DFT results

formula; symmetry; case; functional; remark; result
BuSH adsorbed on bare Rh(111); -; coverage 1.01 per nm², reacted: split into C4H9S (on Rh) and H (on Rh), 1 S-H bond opened; r2SCAN+rVV10; "this method missed its lab check; other products may be lower"; reactive adsorption energy E_ads vs. gas-phase adsorbate (more negative = stronger binding) -3.15 eV
amorphous InGaZnO4 (cooled at 3 K/ps); -; O atom (bonded to 2 In, 1 Ga and 1 Zn at 1.93 to 2.24 Å), defect-free, quenched sample 5; r2SCAN with semicore states; "such values missed their lab check; a learned potential made the glass; the sign means little, as η is near 1"; ¹⁷O quadrupole coupling constant (C_Q) -1.96 MHz
gas-phase dissociative ionization e⁻ + Ge(OEt)3 → Ge(OEt)2⁺ (rearranged) + OEt + 2 e⁻; -; -; ωB97M-V//ωB97X-D3(BJ); "not checked against measurements; a structure keeps a stray imaginary mode"; thermochemical onset at 0 K 9.93 eV
In-Ga-Zn oxide (amorphous, 10:1:1 metal atomic ratio); -; "Zn atom (neighbours O at 1.91, 1.92, 2.01 and 2.04 Å; nearest metal In at 3.06 Å), pristine, quenched model 4"; r²SCAN; "not checked against measurements; a learned potential made the glass"; Zn 1s BE shift (initial state only) vs. mean Zn BE of the defect-free film 0.00 eV
4H-SiC; P63mc, No. 186; oxygen–boron defect pair (O(C)–B(Si)), 4H polytype, charge 0, spin 1/2, on the hexagonal site of C and the quasi-cubic site of Si, about Cs symmetry, nucleus: C with 4 Si at 1.88 to 1.92 Å, 4.41 Å from the atom with the most spin; DD-PBE0 on HSE06 geometries; -; "A_iso(¹³C) 27.6 MHz; anisotropic ¹³C HFC A_aniso (A∥ = A_iso + 2A_aniso) 1.17 MHz; site spin magnetisation (Voronoi-cell integration) 0.015 electrons"
bare monoclinic HfO2(-111); -; ordered monolayer of the phosphonic acid C6H7O3P (R-PO(OH)2 → RPO3H* + H*, R = phenyl, H* on a surface anion), 2.29 molecules per nm², 1 per cell; rev-vdW-DF2; protons moved, so the layer isn't quite the equation's product; "average number of bonds to the surface 3 per molecule; average length of the bonds between the molecule's oxygen and surface hafnium 2.14 Å"
gas-phase reaction Fe(CO)4(thf) → Fe(CO)4 + THF; -; thf: tetrahydrofuran; a collision-limit estimate on ωB97M(2)//PBE0-D3(BJ); "not checked against measurements; far from the other functionals; a ground state's spin is unsure"; "log10(k∞,max/s⁻¹) at 200 °C 3.9; log10(k∞,max/s⁻¹) at 300 °C 6.7; log10(k∞,max/s⁻¹) at 400 °C 8.6"
V_O+H complex in a-InZnO with In:Zn = 1:1; -; -; DD-PBE0; "a learned potential made the glass; not checked against measurements; leaves out levels buried in the valence band; some of its traps are shallow in r2SCAN, and may ionise in a larger cell"; site-to-site spread (SD) of the occupied defect Kohn-Sham eigenvalue, charge state -1 0.24 eV
Si adatom on the terminating Si layer of C49-structured HfSi2(021); -; ideal bulk termination; r²SCAN; "this method missed its lab check on pure metals' adatoms; another, rearranged cut of this plane is lower; this ideal face wouldn't be stable in equilibrium"; "E_m (∥ [100]) 0.35 eV; hopping barrier along [100] measured from the deepest metastable state on the hop path 0.08 eV"
ferroelectric LiTaO3; R3c, No. 161; fluorine interstitial (F(i)); r2SCAN with HSE06 band edges; a lower state may be missing; lowest thermodynamically stable charge state -1 e
gas-phase reaction SnFCl3 → SnFCl2 + Cl; -; -; a collision-limit estimate on PBE0-D3(BJ); not checked against measurements; "log10(k∞,max/s⁻¹) at 200 °C -20.3; log10(k∞,max/s⁻¹) at 300 °C -13.7; log10(k∞,max/s⁻¹) at 400 °C -9.1"
dangling bond on a silicon atom with two Si and one O nearest neighbors, in the vicinity of the interface of the Si(001)/SiO2/HfO2 stack; -; 0.5 Å into the Si from interface 4, the lower (001) face of Si against SiO2, total charge 0, reaction: Si-H + H2O → Si-OH + H2; r2SCAN + transition-state theory with a kT/h prefactor; "one path at one site in one model; more than one step, with one saddle converged; not checked against measurements"; "order of magnitude, log10(k/s⁻¹), of the forward rate with zero-point vibrational energy correction at 125 °C -15.7; order of magnitude, log10(k/s⁻¹), of the forward rate with zero-point vibrational energy correction at 400 °C -3.8"
antipolar orthorhombic (Pbca) Hf0.5Zr0.5O2 with Bi on 12.5% of the cation sites and compensating vacancies on 3.12% of the O sites; -; stress-free, one quasi-random Hf14Zr14Bi4O62 cell; GGA-PBEsol; not checked against measurements; ΔE relative to the polar Pca2_1 phase -0.6 meV per formula unit
clean TiN(100); -; "surface Ti atom (bonded to 5 N, and to N of the adsorbate; 0.1 Å below the adsorbate-free surface's top heavy atom) beside intact adsorbed imidazole, coverage = 0.86/nm2"; r2SCAN on r2SCAN+rVV10 geometries; -; atoms-in-molecules (AIM) charge on Ti in the ground state 1.88 e
AlHCl2_ads → AlHCl_ads + Cl_ads on aluminum-terminated RuAl(100); -; -; RPBE//rev-vdW-DF2; -; "activation energy (E_a) relative to the adsorbed reactant state 0.62 eV; E_a,app (from the gas-phase reactant) -1.22 eV"
Mo substituting for Al at the Σ3 (111)[1-10] symmetric tilt grain boundary in NiAl with the CsCl structure; -; replacing Al at the most open boundary site, coverage of one solute atom per 0.57 nm²; r²SCAN; not checked against measurements; ΔE_seg from a substitutional site in bulk NiAl (negative = attractive) -0.80 eV
isolated neutral Si–La diatomic system; -; energies in the center-of-mass system, collision at zero impact parameter, lowest state found; scalar-relativistic ωB97M-V; not checked against measurements; "r_min at 1 eV 1.885 Å; r_min at 3 eV 1.801 Å; r_min at 10 eV 1.626 Å; r_min at 30 eV 1.402 Å; r_min at 100 eV 1.106 Å; r_min at 300 eV 0.810 Å"
the reaction Ru(acac)2(CO)2* → Ru(acac)2(CO)* + CO* on Ru/Si-terminated CsCl-type RuSi(110); -; acac: acetylacetonate; RPBE//rev-vdW-DF2; the reactant is unbound in this method, so this means little; activation energy (E_a) relative to the adsorbed reactant state 0.60 eV
Mg-doped antipolar orthorhombic Pbca HfO2 with 3.12% Mg on the cation sites and 1.56% charge-compensating O vacancies on the O sites; -; film constrained in plane to the (001) net of the polar phase, biaxially strained by 0%, own lowest-energy orientation, alloy modeled by one Hf31MgO63 SQS; HSE06 on r2SCAN+rVV10 geometries; not checked against measurements; theoretical E_gap (counting any defect levels) 5.46 eV
gaseous GaF2(OH)⁻; -; doublet, anion of: difluoro(hydroxo)gallium; ωB97X-D3(BJ); -; "zero-point energy 0.441 eV; harmonic wavenumber of the lowest-frequency vibration 144 cm^-1; highest harmonic frequency 3871 cm^-1"
abstraction reaction BCl3 + SiCl3 → BCl2 + SiCl4 in the gas phase; -; -; CCSD(T)//ωB97X-D3(BJ); -; 298 K reaction enthalpy 35.1 kJ/mol
a-Ga2O3; -; "O atom (bonded to 3 Ga; 2.76 Å from the defect) at an O vacancy holding one H (charge +1; as H on metal; the missing O was bonded to 3 Ga; nearest metals Ga at 1.7 Å, Ga at 1.9 Å, Ga at 2.1 Å, Ga at 3.3 Å and Ga at 3.4 Å)"; LAK on r2SCAN geometries; "such values missed their lab check; a learned potential made the glass"; ¹⁷O quadrupole coupling constant (C_Q) 5.60 MHz
Si4O5N2 (amorphous); -; one CH4 molecule, bottleneck geometry for a single cell: centre to nearest atom of the empty glass 1.9 Å, ring composition 8 Si, 3 N and 5 O, shortest guest–glass separation H···O 2.10 Å; PBE0-D3(BJ) on r2SCAN+rVV10 geometries; "not checked against measurements; a learned potential made the glass"; "energy barrier for permeation from the gas phase to the highest saddle point on the most favourable path through the glass 1.55 eV; bottleneck energy of the easiest diffusion path through the glass, relative to the most stable site 1.65 eV"
interstitial O in the subsurface of Al-terminated Al3Ta(110); -; 4.3 O/nm² adlayer (3 per cell), weakest-bound atom placed in its most stable position 2.15 to 5 Å beneath the surface, all others adsorbed; rev-vdW-DF2; -; "frequency ν of the softest of the three localized O modes with the host held fixed 226 cm^-1; vibrational wavenumber of O in the frozen host (intermediate mode of three) 260 cm^-1; O vibrational frequency (highest of three modes, frozen lattice) 457 cm^-1"